Calculated properties

* bare Mo(110), surface Mo atom (bonded to 10 Mo, and to Br of the adsorbate; level with the adsorbate-free surface's top heavy atom; one of 3 alike) beside adsorbed atomic Br, coverage 0.89 per nm²: r²SCAN on r²SCAN+rVV10 geometries Bader charge of Mo (ground state) 0.09 e, Bader charge of Mo (with the core hole, counting its charge) -0.34 e